La8Co (space group Fm-3m) by r2SCAN (remark: the crystal is unstable) => energy released on reaction with solid magnesium 0.59 eV per Mg atom
Nb3B2(100) [P4/mbm] on yttrium orthosilicate (10-1) [C2/c], coincidence cell 2 by r2SCAN+rVV10 => shortest interfacial contact distance 2.15 Å, interfacial dipole shift 0.769 eV
Pt(111) on HfO2(210) (polar orthorhombic hafnia structure) by r2SCAN+rVV10 => equilibrium interface separation deq 2.00 Å
RuAl2(111) [Fddd] on dicalcium germanide (100) [Pnma], coincidence cell 3 by r2SCAN+rVV10 => work of separation 1.76 J/m², shortest interfacial contact distance 2.57 Å, interfacial dipole shift 2.17 eV
tricalcium tungstate (010) [P21/c]/BiAlO3(11-20) [R3c] heterojunction by r2SCAN+rVV10 with HSE06 band edges => barrier height for holes going from the film to the substrate -0.824 eV, barrier height for electrons going from the substrate to the film 0.116 eV
AlP/Al0.9375Ga0.0625As0.375P0.625 on Al0.9375Ga0.0625As0.375P0.625(001) by HSE06 + spin-orbit coupling => barrier height for electrons going from the first layer to the second layer 0.204 eV, barrier height for holes going from the first layer to the second layer -0.227 eV, calculated energy gap of the first layer 2.11 eV, calculated energy gap of the second layer 2.08 eV
Sb3Ta gate on a-HfO2 by r2SCAN (remark: a learned potential made the glass) => electrode work function (WF) after interface cleavage 4.45 eV, unrelaxed interfacial separation energy per unit area 0.386 J/m²
Ba4Ta2O9(0001) [P63/m]/barium orthotitanate (010) [P21/c] heterojunction by r2SCAN+rVV10 with HSE06 band edges => barrier height for holes going from the film to the substrate 0.461 eV, barrier height for electrons going from the substrate to the film 0.296 eV
lithium zinc nitride (100) [F-43m]/cadmium sulfide (11-20) [P63mc] heterojunction by r2SCAN+rVV10 with HSE06 band edges => barrier height for holes going from the film to the substrate 1.26 eV, barrier height for electrons going from the substrate to the film 0.964 eV
germanium dioxide (100) [P42/mnm] on barium zincate (10-10) [P3121], coincidence cell 2 by r2SCAN+rVV10 => work of separation 0.920 J/m², shortest interfacial contact distance 1.80 Å, interfacial dipole shift 0.921 eV
tin(110) [I41/amd] on YCo5(11-21) [P6/mmm] by r2SCAN+rVV10 => work of separation 2.76 J/m², shortest interfacial contact distance 2.65 Å, contact potential difference Φ(film) − Φ(substrate) 0.463 eV
I222 Ag2BaSnS4(001) on I41/a CaWO4(112) by r2SCAN+rVV10 => work of separation 0.781 J/m², shortest interfacial contact distance 2.70 Å, interfacial dipole shift 0.264 eV
platinum(110) [Fm-3m] on thallium indium disulfide (10-12) [P63/mmc], coincidence cell 2 by r2SCAN+rVV10 => shortest interfacial contact distance 2.30 Å, interfacial dipole shift 0.889 eV
aluminum antimonide (110) [F-43m] on strontium sulfide (100) [Fm-3m] by r2SCAN+rVV10 => work of separation 0.507 J/m², shortest interfacial contact distance 2.37 Å, interfacial dipole shift 1.78 eV
F-43m ZnSe(100) on P42/mnm MgF2(100) by r2SCAN+rVV10 => work of separation 0.211 J/m², shortest interfacial contact distance 2.32 Å, interfacial dipole shift 0.126 eV
gallium oxide (0001) [R-3c]/cadmium selenide (0001)A [P63mc] heterojunction by r2SCAN+rVV10 with HSE06 band edges => barrier height for holes going from the film to the substrate -1.88 eV, barrier height for electrons going from the substrate to the film 1.29 eV